Calculated properties

crystal, symmetry, functional, result
Ca2TiTaO6, P2_1/m, r²SCAN, site magnetic moment (max.) 0.49 μ_B; magnetization 0.00 T; absolute spin polarisation at the Fermi level 0.00 %; FM stabilisation energy against the most favourable competing order -16 meV per magnetic atom
CuSc5S8, F-43m, HSE, calculated energy gap 2.14 eV
Rb2SiP2, Ibam, "HSE06, on LAK's cells", HSE06 bandgap deformation potential dE_g/dlnV -0.81 eV; HSE06 gap pressure coefficient ∂Eg/∂p 31.7 meV per GPa
YFe4Si2, Pnnm, r²SCAN, net spin moment 1.31 μ_B/atom